DFT results

free-standing Hf0.5Zr0.5O2 slab (parent phase: antipolar orthorhombic Pbca, orientation: (010), cation layers: 6), indexed using lattice parameters 10.0, 5.2 and 5.1 Å, Hf planes alternating with Zr planes, 2 exchange(s) of type O → 2 F per 51 Å² on each of the two surfaces by r2SCAN+rVV10 (remark: not checked against measurements) -> mean bond length of F bound to 2 cations (at the face with the lower vacuum level) 2.14 Å, mean Bader charge of F bound to 2 cations (at the face with the lower vacuum level) -0.74 e, mean bond length of O bound to 2 cations (at the face with the lower vacuum level) 1.96 Å, mean Bader charge of O bound to 2 cations (at the face with the lower vacuum level) -1.22 e, mean bond length of O bound to 3 cations (at the face with the lower vacuum level) 2.11 Å, mean Bader charge of O bound to 3 cations (at the face with the lower vacuum level) -1.34 e